Calculated properties

compound; space group; theory; result
tetragonal Ag1 In1 Se4 Sn1; #82; DD-r²SCANH with spin-orbit coupling; excess of the least direct gap over the band gap by DD-r2SCANH 0.00 eV
tetragonal C1 N2 Zn1; #122; DFT-r2SCAN; electronic permittivity by r2SCAN 3.51